Calculated properties

With full matrix elements in PBEsol, on HSE06's bands, we obtain for cubic hafnium(IV) nitride a mobility of electrons from a full-matrix-element calculation of 400 cm² V⁻¹ s⁻¹.